Computed values

[r2SCAN+rVV10] melt-quenched amorphous 80SiO2-14.3La2O3-5.7ZrO2 (mol%) (remark: a learned potential made the glass; this method failed its lab check; its conductivities tend to be low): κ_AF at room temperature = 0.681 W m⁻¹ K⁻¹, 300 K thermal diffusivity = 0.358 mm²/s
[r2SCAN+rVV10] melt-quenched amorphous 88.3HfO2-8.4Al2O3-3.4La2O3 (mol%) (remark: a learned potential made the glass; this method failed its lab check; its conductivities tend to be low): κ_AF at room temperature = 0.821 W m⁻¹ K⁻¹, 300 K thermal diffusivity = 0.328 mm²/s
[r2SCAN+rVV10] amorphous La52Al48 oxynitride with 29% N (remark: a learned potential made the glass; this method failed its lab check; its conductivities tend to be low): κ_AF at room temperature = 0.751 W m⁻¹ K⁻¹, 300 K thermal diffusivity = 0.357 mm²/s
[r2SCAN+rVV10] melt-quenched amorphous 68SnO2-32ZnO (mol%) (remark: a learned potential made the glass; this method failed its lab check; its conductivities tend to be low): κ_AF at room temperature = 0.790 W m⁻¹ K⁻¹, 300 K thermal diffusivity = 0.315 mm²/s
[r2SCAN+rVV10] amorphous Ti88Mg12 oxide (remark: a learned potential made the glass; this method failed its lab check; its conductivities tend to be low): κ_AF at room temperature = 1.28 W m⁻¹ K⁻¹, 300 K thermal diffusivity = 0.476 mm²/s
[r2SCAN+rVV10] melt-quenched amorphous Ge23As20In6S51 (remark: a learned potential made the glass; this method failed its lab check; its conductivities tend to be low): κ_AF at room temperature = 0.202 W m⁻¹ K⁻¹, 300 K thermal diffusivity = 0.136 mm²/s
[r2SCAN+rVV10] melt-quenched amorphous Sb57Se43 (remark: a learned potential made the glass; this method failed its lab check; its conductivities tend to be low): κ_AF at room temperature = 0.176 W m⁻¹ K⁻¹, 300 K thermal diffusivity = 0.135 mm²/s
[r2SCAN+rVV10] melt-quenched amorphous Si35N40H25 (2.062 g/cm3) (remark: a learned potential made the glass; this method failed its lab check; its conductivities tend to be low): κ_AF at room temperature = 0.715 W m⁻¹ K⁻¹, 300 K thermal diffusivity = 0.435 mm²/s
[r2SCAN+rVV10] amorphous Ge20Te50Se25S5 (remark: a learned potential made the glass; this method failed its lab check; its conductivities tend to be low): κ_AF at room temperature = 0.123 W m⁻¹ K⁻¹, 300 K thermal diffusivity = 0.104 mm²/s
[r2SCAN+rVV10] melt-quenched amorphous 56.2In2O3-43.8MgO (mol%) (remark: a learned potential made the glass; this method failed its lab check; its conductivities tend to be low): κ_AF at room temperature = 0.808 W m⁻¹ K⁻¹, 300 K thermal diffusivity = 0.320 mm²/s
[r2SCAN+rVV10] melt-quenched amorphous Si26As14Ge12Te48 (remark: a learned potential made the glass; this method failed its lab check; its conductivities tend to be low): κ_AF at room temperature = 0.131 W m⁻¹ K⁻¹, 300 K thermal diffusivity = 0.109 mm²/s
[r2SCAN+rVV10] melt-quenched amorphous Hf0.54Al0.46O0.708N0.708 (remark: a learned potential made the glass; this method failed its lab check; its conductivities tend to be low): κ_AF at room temperature = 0.791 W m⁻¹ K⁻¹, 300 K thermal diffusivity = 0.330 mm²/s
[r2SCAN+rVV10] melt-quenched amorphous Zr0.45Hf0.34Y0.21O1.676N0.146 (remark: a learned potential made the glass; this method failed its lab check; its conductivities tend to be low): κ_AF at room temperature = 0.903 W m⁻¹ K⁻¹, 300 K thermal diffusivity = 0.364 mm²/s
[r2SCAN+rVV10] amorphous Ge32Se35Te33 (remark: a learned potential made the glass; this method failed its lab check; its conductivities tend to be low): κ_AF at room temperature = 0.132 W m⁻¹ K⁻¹, 300 K thermal diffusivity = 0.108 mm²/s
[r2SCAN+rVV10] melt-quenched amorphous 29.7Y2O3-31.9SiO2-15.2Lu2O3-23.2HfO2 (mol%) (remark: a learned potential made the glass; this method failed its lab check; its conductivities tend to be low): κ_AF at room temperature = 0.697 W m⁻¹ K⁻¹, 300 K thermal diffusivity = 0.308 mm²/s
[r2SCAN+rVV10] melt-quenched amorphous 27.4Ga2O3-43MgO-20.7In2O3-8.9SnO2 (mol%) (remark: a learned potential made the glass; this method failed its lab check; its conductivities tend to be low): κ_AF at room temperature = 0.845 W m⁻¹ K⁻¹, 300 K thermal diffusivity = 0.328 mm²/s
[r2SCAN+rVV10] melt-quenched amorphous B47C7N41H5 (2.951 g/cm3) (remark: a learned potential made the glass; this method failed its lab check; its conductivities tend to be low): κ_AF at room temperature = 2.06 W m⁻¹ K⁻¹, 300 K thermal diffusivity = 0.862 mm²/s
[r2SCAN+rVV10] melt-quenched amorphous 64SiO2-24ZnO-12TiO2 (mol%) (remark: a learned potential made the glass; this method failed its lab check; its conductivities tend to be low): κ_AF at room temperature = 0.765 W m⁻¹ K⁻¹, 300 K thermal diffusivity = 0.411 mm²/s
[r2SCAN+rVV10] melt-quenched amorphous Si16C63N7H14 (2.438 g/cm3) (remark: a learned potential made the glass; this method failed its lab check; its conductivities tend to be low): κ_AF at room temperature = 1.28 W m⁻¹ K⁻¹, 300 K thermal diffusivity = 0.672 mm²/s
[r2SCAN+rVV10] melt-quenched amorphous 21.9In2O3-38.7MgO-32.3ZnO-7.1Ga2O3 (mol%) (remark: a learned potential made the glass; this method failed its lab check; its conductivities tend to be low): κ_AF at room temperature = 0.817 W m⁻¹ K⁻¹, 300 K thermal diffusivity = 0.314 mm²/s
[r2SCAN+rVV10] melt-quenched amorphous Sb32Ge13Te55 (remark: a learned potential made the glass; this method failed its lab check; its conductivities tend to be low): κ_AF at room temperature = 0.155 W m⁻¹ K⁻¹, 300 K thermal diffusivity = 0.131 mm²/s
[r2SCAN+rVV10] melt-quenched amorphous 80Ta2O5-14Y2O3-6Al2O3 (mol%) (remark: a learned potential made the glass; this method failed its lab check; its conductivities tend to be low): κ_AF at room temperature = 0.685 W m⁻¹ K⁻¹, 300 K thermal diffusivity = 0.306 mm²/s
[r2SCAN+rVV10] melt-quenched amorphous Sb28Ge19Te32Se21 (remark: a learned potential made the glass; this method failed its lab check; its conductivities tend to be low): κ_AF at room temperature = 0.158 W m⁻¹ K⁻¹, 300 K thermal diffusivity = 0.125 mm²/s
[r2SCAN+rVV10] melt-quenched amorphous 28.3Al2O3-55.3GeO2-13.2SiO2-3.3Ga2O3 (mol%) (remark: a learned potential made the glass; this method failed its lab check; its conductivities tend to be low): κ_AF at room temperature = 0.812 W m⁻¹ K⁻¹, 300 K thermal diffusivity = 0.375 mm²/s
[r2SCAN+rVV10] melt-quenched amorphous Si45N55 (3.076 g/cm3) (remark: a learned potential made the glass; this method failed its lab check; its conductivities tend to be low): κ_AF at room temperature = 1.49 W m⁻¹ K⁻¹, 300 K thermal diffusivity = 0.704 mm²/s
[r2SCAN+rVV10] melt-quenched amorphous 60.9SiO2-14.9Na2O-13.8ZrO2-10.3TiO2 (mol%) (remark: a learned potential made the glass; this method failed its lab check; its conductivities tend to be low): κ_AF at room temperature = 0.725 W m⁻¹ K⁻¹, 300 K thermal diffusivity = 0.368 mm²/s
[r2SCAN+rVV10] melt-quenched amorphous 75HfO2-25TiO2 (mol%) (remark: a learned potential made the glass; this method failed its lab check; its conductivities tend to be low): κ_AF at room temperature = 0.872 W m⁻¹ K⁻¹, 300 K thermal diffusivity = 0.337 mm²/s
[r2SCAN+rVV10] melt-quenched amorphous 56.8Al2O3-30.5SiO2-12.7Bi2O3 (mol%) (remark: a learned potential made the glass; this method failed its lab check; its conductivities tend to be low): κ_AF at room temperature = 0.993 W m⁻¹ K⁻¹, 300 K thermal diffusivity = 0.444 mm²/s
[r2SCAN+rVV10] melt-quenched amorphous 9.2Na2O–10.9K2O–12.3BaO–8.1Al2O3–2.4SiO2–57.2P2O5 (mol%) (remark: a learned potential made the glass; this method failed its lab check; its conductivities tend to be low): κ_AF at room temperature = 0.458 W m⁻¹ K⁻¹, 300 K thermal diffusivity = 0.246 mm²/s
[r2SCAN+rVV10] melt-quenched amorphous 75HfO2-25SiO2 (mol%) (remark: a learned potential made the glass; this method failed its lab check; its conductivities tend to be low): κ_AF at room temperature = 0.701 W m⁻¹ K⁻¹, 300 K thermal diffusivity = 0.300 mm²/s
[r2SCAN+rVV10] melt-quenched amorphous Ge5Te64Se31 (remark: a learned potential made the glass; this method failed its lab check; its conductivities tend to be low): κ_AF at room temperature = 0.138 W m⁻¹ K⁻¹, 300 K thermal diffusivity = 0.117 mm²/s
[r2SCAN+rVV10] amorphous La50Pb50 oxide (remark: a learned potential made the glass; the cells have voids; this method failed its lab check; its conductivities tend to be low): κ_AF at room temperature = 0.459 W m⁻¹ K⁻¹, 300 K thermal diffusivity = 0.253 mm²/s